orthorhombic NiSi2P3 (space group Imm2, no. 44)
functional: PBEsol
volume: 17 Å³/atom

hexagonal BiTeBr (space group P63mc, no. 186)
functional: rev-vdW-DF2
volume: 35 Å³/atom